Computed values

Pt3ZnSi5 in C2/c, No. 15 was studied in r2SCAN, where its stiffness matrix element C46 equals -0.1 GPa.